Computed values

With HISS, we obtain for the V_N + 2H defect close to the interface of Si3N4 on the polar faces of Al0.25Ga0.75N (1.4 Å from interface 1 on the Al0.25Ga0.75N side, metal-face Al0.25Ga0.75N(0001) in contact with Si3N4) (remark: one site in one model; its depth differs with its charge; the same calculation in HSE06 missed its lab check) an ε(+1/-1) − E_VBM, Al0.25Ga0.75N of 4.06 eV.